* Y2GeO5 (yttrium oxyorthogermanate) in Pnma, no. 62: r2SCAN + SOC r2SCAN gap with SOC 4.29 eV
* LiCl5 in Cm, no. 8: r2SCAN + SOC r2SCAN gap with SOC 2.27 eV
* Ba3Sn2As4 in P21/c, no. 14: r2SCAN + SOC r2SCAN gap with SOC 0.99 eV
* UOCl4 in I4/m: r2SCAN + SOC r2SCAN gap with SOC 1.32 eV
* C13H12ClN3O4 in C2/c, no. 15: r2SCAN + SOC r2SCAN gap with SOC 1.90 eV
* Fr2NaSbF6 in Fm-3m: r2SCAN + SOC r2SCAN gap with SOC 4.31 eV
* Cs4AtCl3 in Cmmm, no. 65: r2SCAN + SOC r2SCAN gap with SOC 3.61 eV
* Cs2HgI2F2 in I4/mmm, no. 139: r2SCAN + SOC r2SCAN gap with SOC 2.14 eV
* C15H10N2S in P-1, no. 2: r2SCAN + SOC r2SCAN gap with SOC 2.75 eV
* Ba2PdO3 in Immm, no. 71: r2SCAN + SOC r2SCAN gap with SOC 0.30 eV
* elpasolite K2NaInF6: r2SCAN + SOC r2SCAN gap with SOC 6.40 eV
* La4Au3O4Cl in Amm2, no. 38: r2SCAN + SOC r2SCAN gap with SOC 1.29 eV
* NaSO2 in P2/c, no. 13: r2SCAN + SOC r2SCAN gap with SOC 2.70 eV
* SrYAuS3 in P21/m, no. 11: r2SCAN + SOC r2SCAN gap with SOC 0.28 eV
* Sr3La4O9 in R3, no. 146: r2SCAN + SOC r2SCAN gap with SOC 3.50 eV
* CoSbSe in P213, no. 198: r2SCAN + SOC r2SCAN gap with SOC 0.66 eV
* Ba8As5I in I-4: r2SCAN + SOC r2SCAN gap with SOC 1.31 eV
* Sc4Zr3O12 in P-1: r2SCAN + SOC r2SCAN gap with SOC 4.63 eV
* K2NiAs2 in Cmcm, no. 63: r2SCAN + SOC r2SCAN gap with SOC 0.35 eV
* PbS2O3 in Pbca, no. 61: r2SCAN + SOC r2SCAN gap with SOC 3.41 eV
* Li2TlBiBr6 in R-3, no. 148: r2SCAN + SOC r2SCAN gap with SOC 2.12 eV
* C6H4AgN3O3 in P-1, no. 2: r2SCAN + SOC r2SCAN gap with SOC 2.11 eV
* Rb4AgBr5 in I4, no. 79: r2SCAN + SOC r2SCAN gap with SOC 3.38 eV
* C15H9BrN2O in P-1, no. 2: r2SCAN + SOC r2SCAN gap with SOC 2.26 eV